Computed values

We ran r2SCAN+rVV10 on zinc blende AlN co-doped with 8.33% Sr and 8.33% Hf on the cation sites (zero pressure, one Al40Sr4Hf4N48 SQS) (remark: not checked against measurements) and found that its energy relative to the wurtzite phase is 51.5 meV per formula unit.
When zinc blende GaN co-doped with 25% Be and 25% Ge on the cation sites (zero pressure, one Ga24Be12Ge12N48 SQS) is calculated with r2SCAN+rVV10 (remark: not checked against measurements), the energy relative to the wurtzite phase is -4.8 meV per formula unit.
We ran GGA-PBEsol on lithium and silicon co-doped GaN, hexagonal BN-like polymorph with planarity enforced, 8.33% and 16.7% of cation sites respectively (zero pressure, one Ga36Si8Li4N48 SQS) (remark: not checked against measurements) and found that its energy relative to the wurtzite phase is 443.3 meV per formula unit.
When zinc blende Al0.67Sc0.33N co-doped with 2.08% Zn and 2.08% Si on the cation sites (zero pressure, one Al30Sc16SiZnN48 SQS) is calculated with r²SCAN (remark: not checked against measurements), the energy relative to the wurtzite phase is 98.8 meV per formula unit.
When sodium and aluminum co-doped ZnO, hexagonal BN-like polymorph with planarity enforced, 8.33% and 8.33% of cation sites respectively (zero pressure, one Zn40Na4Al4O48 SQS) is calculated with LDA (remark: not checked against measurements), the energy relative to the wurtzite phase is 71.4 meV per formula unit.
When zinc blende ZnS doped with 16.7% Cd on the cation sites (zero pressure, one Zn40Cd8S48 SQS) is calculated with LDA (remark: not checked against measurements), the energy relative to the wurtzite phase is -5.8 meV per formula unit.
When rock salt Al0.67Sc0.33N with As on 4.17% of the anion sites (zero pressure, one Al32Sc16N46As2 SQS) is calculated with HSE06 on r2SCAN+rVV10 geometries (remark: the same calculation in r2SCAN+rVV10 missed its lab check), the energy relative to the wurtzite phase is 207.8 meV per formula unit.
When layered hexagonal (held flat) AlN with Y on 25% of the cation sites, with the dopants filling adjacent basal planes in turn (stress-free, Al36Y12N48 cell) is calculated with GGA-PBEsol (remark: not checked against measurements), the energy relative to the wurtzite phase is 260.5 meV per formula unit.
We ran r²SCAN on zinc blende GaN co-doped with 2.08% Li and 4.17% Ti on the cation sites (zero pressure, one Ga45Ti2LiN48 SQS) (remark: not checked against measurements) and found that its energy relative to the wurtzite phase is 22.3 meV per formula unit.
When magnesium and tantalum co-doped GaN, hexagonal BN-like polymorph with planarity enforced, 8.33% and 4.17% of cation sites respectively (zero pressure, one Ga42Mg4Ta2N48 SQS) is calculated with LDA (remark: not checked against measurements), the energy relative to the wurtzite phase is 384.0 meV per formula unit.
We ran r²SCAN on zinc blende ZnS doped with 8.33% Cd on the cation sites (zero pressure, one Zn44Cd4S48 SQS) (remark: not checked against measurements) and found that its energy relative to the wurtzite phase is -4.8 meV per formula unit.
When the layered hexagonal polymorph of ZnO (kept unbuckled) with lithium on 4.17% of the metal sites and 2.08% of the oxygen sites vacant for charge balance (zero pressure, one Zn46Li2O47 SQS) is calculated with HSE06 on r2SCAN+rVV10 geometries (remark: not checked against measurements), the energy relative to the wurtzite phase is 111.6 meV per formula unit.